Simulation summary

Compound & System & Functional & Remark & Vacuum level offset ΔE_vac (positive polar face minus negative polar face) [eV] \\
\hline
freestanding (111)-oriented ZrO2 thin film 5 cation layers thick, cut from the ferroelectric orthorhombic Pca2_1 phase & polar c axis, coverage of 1 HCl per 46 Å² on each face & LDA on r2SCAN+rVV10 geometries & not checked against measurements; it may have no barrier to the lower form; sensitive to the arrangement of H; only metastable & -1.23 \\
freestanding (011)-oriented Hf0.5Zr0.5O2 thin film 8 cation layers thick, cut from the ferroelectric orthorhombic Pca2_1 phase & polarization along c, Hf and Zr on alternating planes, (1×2) surface cell of 75 Å² with 3 OH⁻ bound to the positive side and 3 H⁺ to the negative side & PBEsol on r2SCAN+rVV10 geometries & not checked against measurements; it may have no barrier to the lower form; sensitive to the arrangement of H; only metastable & -0.20 \\
freestanding (001)-oriented HfO2 thin film 6 cation layers thick, cut from the ferroelectric orthorhombic Pca2_1 phase & polar axis c, each side gains 1 H2O for every 26 Å² cell, face names follow the film's polarization when cut & HSE06 on r2SCAN+rVV10 geometries & not checked against measurements; the film left that phase as it relaxed, and what it became depends on the search; sensitive to the arrangement of H & -0.48 \\